Computed values

Compound & Symmetry & System & Method & Bulk elastic modulus [GPa] \\
\hline
HfZr4NbN6 & Cm & - & PET-MAD-S 1.6 (machine-learned potential) & 216 \\
Al4As3Sb & Amm2 & on the lattice of Ga4As3Sb & GFN1-xTB (tight binding) & 35 \\
Bi3Zr5As & P63/mcm & - & MACE-MPA-0 (machine-learned potential) & 110 \\
Bi2Ag3Ni3 & Pm & - & PET-OMat-S (machine-learned potential) & 70 \\
Al3As2Sb & I-4m2 & - & PBE+D3(BJ) & 66 \\
Ta2TiN3 & I4/mmm & - & PBEsol & 334 \\
NiZrSi2 & Pmc21 & - & MACE-MPA-0 (machine-learned potential) & 136 \\
GaSc2N3 & Immm & - & MACE-MPA-0 (machine-learned potential) & 196 \\